DyH3 (space group No. 165) by DFT (r2SCAN) → 450 nm reflectance 29 %, 550 nm reflectance 26 %, 633 nm reflectance 25 %, 650 nm reflectance 24 %
Ba4Ag (space group No. 221) by DFT (r2SCAN) → 450 nm reflectance 63 %, 550 nm reflectance 52 %, 633 nm reflectance 67 %, 650 nm reflectance 69 %
VNiPt2 (space group No. 139) by DFT (r2SCAN) → 450 nm reflectance 69 %, 550 nm reflectance 66 %, 633 nm reflectance 62 %, 650 nm reflectance 62 %
LaCoZnGa2 (space group No. 123) by DFT (r2SCAN) → 450 nm reflectance 50 %, 550 nm reflectance 48 %, 633 nm reflectance 50 %, 650 nm reflectance 51 %
Ag2ZnAlSe4 (space group No. 82) by r2SCAN+rVV10 → 450 nm reflectance 17 %, 550 nm reflectance 13 %, 633 nm reflectance 11 %, 650 nm reflectance 10 %
ZnTi5N6 (space group C2/m) by DFT (r2SCAN) → 450 nm reflectance 23 %, 550 nm reflectance 20 %, 633 nm reflectance 50 %, 650 nm reflectance 57 %
Y4CuTeSe2 (space group No. 10) by r2SCAN+rVV10 → 450 nm reflectance 24 %, 550 nm reflectance 30 %, 633 nm reflectance 39 %, 650 nm reflectance 40 %
Ho3Ru2Ge3 (space group No. 63) by DFT (r2SCAN) → 450 nm reflectance 43 %, 550 nm reflectance 44 %, 633 nm reflectance 45 %, 650 nm reflectance 45 %